crystal; system; functional; remark; result
amorphous In-Ga oxide (In:Ga = 1:5); "O atom (bonded to 1 In and 2 Ga; 2.98 Å from the defect) at an O vacancy (charge +2; the missing O was bonded to 1 In and 2 Ga; nearest metals Ga at 2.5 Å, In at 2.7 Å, In at 3.4 Å, Ga at 3.6 Å and Ga at 3.7 Å)"; LAK on r²SCAN geometries; "such values missed their lab check; a learned potential made the glass; includes a lasting rearrangement of the glass"; C_Q (e²qQ/h) of ¹⁷O 4.55 MHz
amorphous In-Ga-O with In:Ga = 2:1; O atom (bonded to 1 In and 3 Ga at 1.90 to 2.19 Å), sample 7, generated by quenching, no defect introduced; r²SCAN; "such values missed their lab check; a learned potential made the glass"; "C_Q (e²qQ/h) of ¹⁷O 2.02 MHz; EFG asymmetry parameter η 0.40"
In-Ga-Zn oxide (amorphous, 2:3:1 metal atomic ratio); O atom (bonded to 1 In and 2 Ga at 1.84 to 2.15 Å) (the lower in coupling of 2 such), sample 7, generated by quenching, no defect introduced; r²SCAN; "such values missed their lab check; a learned potential made the glass"; "C_Q (e²qQ/h) of ¹⁷O 4.35 MHz; EFG asymmetry parameter η 0.83"
amorphous In-Ga-O with In:Ga = 1:2; "O atom (bonded to 1 In and 2 Ga; 1.83 Å from the defect) at an O vacancy holding two H (charge +2; as one H on metal and a hydroxyl; the missing O was bonded to 3 Ga; nearest metals Ga at 2.0 Å, Ga at 2.1 Å, Ga at 2.3 Å, Ga at 2.8 Å and Ga at 3.1 Å)"; r²SCAN; "such values missed their lab check; a learned potential made the glass"; "C_Q (e²qQ/h) of ¹⁷O -4.27 MHz; EFG asymmetry parameter η 0.43"
In-Ga-Zn oxide (amorphous, 1:4:1 metal atomic ratio); O atom (bonded to 2 Ga and 1 Zn at 1.86 to 1.92 Å), sample 4, generated by quenching, no defect introduced; r²SCAN; "such values missed their lab check; a learned potential made the glass"; "C_Q (e²qQ/h) of ¹⁷O 5.38 MHz; EFG asymmetry parameter η 0.63"
InGaZnO4 quenched into the amorphous state at 3 K ps⁻¹; "O atom (bonded to 1 In, 1 Ga and 2 Zn; 3.78 Å from the defect) at an O vacancy (charge +2; the missing O was bonded to 1 In and 1 Ga; nearest metals In at 2.3 Å, Zn at 2.9 Å, Ga at 3.1 Å, In at 3.2 Å and In at 3.3 Å)"; LAK on r²SCAN geometries; "such values missed their lab check; a learned potential made the glass; includes a lasting rearrangement of the glass"; C_Q (e²qQ/h) of ¹⁷O 1.75 MHz
Ga2O3 (amorphous); "O atom (bonded to 3 Ga; 3.99 Å from the defect) at an O vacancy holding one H (charge -1; as H on metal; the missing O was bonded to 3 Ga; nearest metals Ga at 1.6 Å, Ga at 1.9 Å, Ga at 2.1 Å, Ga at 3.2 Å and Ga at 3.4 Å)"; LAK on r²SCAN geometries; "such values missed their lab check; a learned potential made the glass; metals trap two of the electrons"; C_Q (e²qQ/h) of ¹⁷O 4.08 MHz
amorphous Ga-Zn-O with Ga:Zn = 2:1; "O atom (bonded to 2 Ga and 1 Zn; to 3 Ga and 1 Zn without the defect; 3.59 Å from the defect) at an O vacancy (charge +2; the missing O was bonded to 2 Ga and 1 Zn; nearest metals Zn at 1.7 Å, Ga at 2.2 Å, Ga at 2.6 Å, Ga at 3.1 Å and Zn at 3.1 Å)"; HSE06 on r²SCAN geometries; "such values missed their lab check; a learned potential made the glass; includes a lasting rearrangement of the glass"; C_Q (e²qQ/h) of ¹⁷O 5.34 MHz